DFT results

TaNbGa₆(110) (Cmme) (6.9 Å thick layer) was studied in DFT (PBE), where its avg. NN distance rNN equals 2.647 Å, its film thickness t from the outermost nuclear positions equals 5.316 Å and its minimum distance between any two atoms equals 2.595 Å.
The (11-20) surface of TiAl (P-6m2) (4.3 Å film) was studied in MACE-MPA-0 (machine-learned potential), where its E_surf equals 1.56 J m⁻².
KSrCO₃F(11-20) (P-6m2) (7.8 Å thick layer) was studied in DFT (PBE) (remark: doubtful: it includes the strain energy of another functional's geometry), where its E_surf equals 0.43 J m⁻².
Within DFT (PBEsol), NaSn2As2 (R-3m) is found to have an electronic density of states near the Fermi level (within about 0.4 eV) of 0.285 states/eV per atom.
Within DFT (r2SCAN), Ga₄AlP₂As₃(11-20) (R3m) (3.9 Å thick layer) (remark: doubtful: it includes the strain energy of another functional's geometry) is found to have an E_surf of 0.63 J m⁻².
A 2D slab of 1T'-MoTe₂ (1-layer) was studied in DFT-LDA (remark: doubtful: it includes the strain energy of another functional's geometry), where its enthalpy of formation equals -0.15 eV per atom.
Within DFT (r2SCAN), Ta₄C₃P (Pm-3m) (remark: doubtful: it includes the strain energy of another functional's geometry) is found to have an alloy formation enthalpy from the Fm-3m parent compounds TaC and TaP of 280.5 meV/atom.
AlGa3As2P2 (Cmm2) was studied in DFT (PBEsol), where its ω_max(Γ) of the simulation cell equals 416.6 1/cm and its alloy formation enthalpy from the P-43m parent compounds AlGa₃P₄ and AlGa₃As₄ equals 7.880 meV/atom.
A sheet of TiOCl (Pmmn) (2 layers) was studied in DFT-LDA, where its electronic density of states near the Fermi level (within about 0.2 eV) equals 0.509 states/eV per atom.
berndtite (SnS₂) (P-3m1) was studied in PBE+D3(BJ), where its average volume per atom equals 22.5 A^3/atom.
Within DFT (PBE), the (100) surface of Zn5S4Te (I-4m2) (7.8 Å film) (remark: doubtful: the cells may differ in a second way, such as a distortion that only some of them made, so their differences needn't come from the stated change) is found to have an EA of 3.57 eV.
hcp Ag(10-10) (14.9 Å thick layer) was studied in revPBE, where its work function φ equals 4.02 eV. When Ag (phase not stated) is measured, the work function is 4.64 eV (one particular crystal face).
Within PBE+D3(BJ), a 2D slab of InGaSe₂ (R3m) (thickness of 3 layers) (remark: doubtful) is found to have an ionization potential (IP) of 5.66 eV.
The (100) surface of GaAl2PAs2 (I-4m2) (8.0 Å film) was studied in rSCAN (remark: doubtful: it includes the strain energy of another functional's geometry), where its E_surf equals 0.84 J m⁻².
Within r²SCAN+rVV10, Si₅Ge₁₁ (Pm) is found to have an enthalpy of formation of 0.02 eV per atom.
Within DFT (PBE), Al replacing Sn (Al_Sn) in SnSiGe₂ (R3m) (+3% biaxial strain in the (0001) plane (cubic {111}), 1 in 7 substituted) is found to have a lattice parameter along the a axis of 4.298 Å, a length of lattice vector c of 20.19 Å, an average distance from the dopant site to its 4 nearest neighbors of 2.522 Å and a relative change in volume per atom of -0.623 %.